Simulation summary

| Formula | Symmetry | Case | Functional | Remark | Result |
|---|---|---|---|---|---|
| Be4TeO3 | Amm2 | - | r2SCAN meta-GGA | - | strong-absorption edge at α = 10 × 10⁴ cm⁻¹ 4.270 eV; R at 589 nm 16.36 %; refractive index n (λ = 589 nm) 2.338; k (589 nm) 0.198; refractive index n (λ = 193 nm) 2.468; k (193 nm) 1.411 |
| BaAu2Ga | R-3m | - | HSE06 hybrid DFT | - | stiffness matrix element C13 30.97 GPa; stiffness matrix element C33 77.36 GPa; stiffness matrix element C44 13.45 GPa; Poisson's ratio (Hill) 0.338; speed of sound (longitudinal, polycrystalline) 2.879 km/s; shear sound speed (polycrystalline) 1.425 km/s |
| CaMg3Se4 | Cm | -1.2% uniaxial deformation along [010] | GGA-PBEsol | - | atomic volume 28.0 Å^3/atom |
| SnF4 | I-43m | at 6 GPa | HSE06+D3 | - | lowest q = 0 optical phonon frequency ν_opt (minus sign if imaginary) -134.7 cm⁻¹ |
| In3B2AsSb4 | R3m | - | PET-MAD-S 1.6 (machine-learned potential) | - | bulk elastic modulus 54 GPa |
| Ag7Sn | Fm-3m | (111) biaxial strain, ε = +1% | GGA-PBEsol | - | atomic volume 17.6 Å^3/atom |
| Ti3Sn | Pm-3m | - | vdW-DF-cx | - | atomic volume 17.4 Å^3/atom |
| TiNbCN | P4mm | - | revTPSS | - | DOS within ~0.2 eV of EF 0.412 states/eV per atom |
| Au5In | C2/m | - | HSE06 hybrid DFT | without LO-TO splitting | highest-frequency Γ mode without LO–TO splitting 145 cm⁻¹ |
| SiBr4 | I-42m | at 1 GPa | HSE06+D3 | - | calculated minimum direct band gap 5.566 eV |
| RbZnInBr6 | P312 | - | PBEsol+D3(BJ) | - | atomic volume 32.1 Å^3/atom |
| KNa2Sb | Fm-3m | - | PET-MAD-S 1.6 (machine-learned potential) | - | atomic volume 28.4 Å^3/atom |
| SrV2PdO8 | P-3 | - | r2SCAN meta-GGA | - | density ρ 4.386 g/cc; mean nearest-neighbor separation 1.809 Å; unit-cell parameter a 5.131 Å; cell length c 7.039 Å; average distance from the Sr site to its 12 nearest neighbors 2.860 Å |
| MgMnPt2 | Pmmm | - | GGA-PBEsol | - | atomic volume 14.7 Å^3/atom |
| BeZnTe2 | R3m | under biaxial strain of +2.4% in the (0001) plane, other dimensions fixed | GGA-PBEsol | - | ΔE vs. the undeformed cell 10.33 meV/atom; mean in-plane stress σ∥ (positive = tensile) 2.864 GPa |
| TiV2Mn3 | P4/mmm | - | r2SCAN meta-GGA | doubtful | heat of formation -0.22 eV per atom |
| Mo2AlNi | Cmmm | - | r2SCAN meta-GGA | - | average band velocity magnitude at EF 4.400 10⁵ m/s; spin polarisation in the vicinity of the Fermi level -18.75 %; maximum local spin moment 0.378 μ_B; direction-averaged Drude plasma frequency 5.661 eV; product of resistivity and electron mean free path, averaged over directions 9.213 10⁻¹⁶ Ω m² |
| TlSiS3 | P-31m | - | r2SCAN+D3(BJ) | - | heat of formation -0.51 eV per atom |
| BaO (barium monoxide) | P42/mnm | - | PET-MAD-S 1.6 (machine-learned potential) | - | atomic volume 26.4 Å^3/atom |
| CaSn2Sb | P4/mmm | -4.5% biaxial strain in the (001) plane | PET-OMat-S (machine-learned potential) | - | ΔE vs. the undeformed cell 9.358 meV/atom; mean in-plane stress σ∥ (positive = tensile) -0.362 GPa |
| K2ScBO4 | I-4 | - | DD-RSH-CAM | - | calculated minimum direct band gap 7.481 eV |
| ZrGeO4 (zirconium orthogermanate) | I41/a | - | PET-OMAD-S (machine-learned potential) | - | stiffness matrix element C44 73.63 GPa; Poisson's ratio (Hill) 0.319; speed of sound (longitudinal, polycrystalline) 7.452 km/s; shear sound speed (polycrystalline) 3.840 km/s; Debye temperature ΘD from the average sound velocity 586.7 K |
| TaWGeSi3 | P4mm | - | r2SCAN-L | doubtful: it includes the strain energy of another functional's geometry | heat of formation -0.14 eV per atom |
| TaMoRh6 | P-6m2 | - | GGA-PBEsol | - | resistivity ρ at 300 K 13.0 μΩ cm |
| Ta2NbVS8 | Pmm2 | - | rVV10 | - | atomic volume 19.7 Å^3/atom |
| LaCu2Zn2 | I4/mmm | (110) biaxial strain, ε = +1% | PET-OMAD-S (machine-learned potential) | - | atomic volume 17.6 Å^3/atom |
| Hf2N2S | P63/mmc | - | GGA-PBEsol | without LO-TO splitting | highest-frequency Γ mode without LO–TO splitting 634 cm⁻¹ |
| HgZn5Se2Te4 | P3m1 | - | Stillinger-Weber (force field) | - | atomic volume 27.3 Å^3/atom |
| BaPtSb2 | P2/m | using the BaPtAs2 cell parameters | r2SCAN meta-GGA | - | mean nearest-neighbor separation 2.704 Å; average distance from the Sb site to its 3 nearest neighbors 2.675 Å |
| InAl3AsSb3 | Amm2 | - | GGA-PBEsol | - | atomic volume 28.8 Å^3/atom |
| BaRhSbO6 | P312 | - | optPBE-vdW | without LO-TO splitting | highest-frequency Γ mode without LO–TO splitting 615 cm⁻¹ |
| Nb3MoS8 | R3m | - | HSE06+D3(BJ) | - | calculated bandgap energy 0.00 eV |